At the r²SCAN+U+rVV10 level, Bi2FePdO6 [P-1] shows a crystal density of 7.69 g/cm3 and a formation energy ΔE_cp relative to the most competing phases of 171 meV atom⁻¹.